Calculated properties

At the HSE06 level, Na substituting for V in tetragonal LaVO4 (I41/amd) (1 in 6) (remark: doubtful: two programs disagree under PBEsol) shows a substitution energy of 9.94 eV.
According to HSE06, the Ge_Ga defect in Rh3NiGa2 (#123) (sublattice concentration 1/8) has an average DOS within approximately ±0.4 eV of the Fermi level of 0.250 states/eV per atom, a degree of spin polarisation around EF of -24.82 %, a total magnetic moment per cell of 6.484 μ_B and a largest on-site spin moment of 1.341 μ_B.